DFT results

Q: What does DFT (PBE) give for a S-on-F substitution in LiF (substitution level 1/16)?
A: The net spin moment of the cell is 1 μB and the largest spin moment on one atom is 0.692 μB.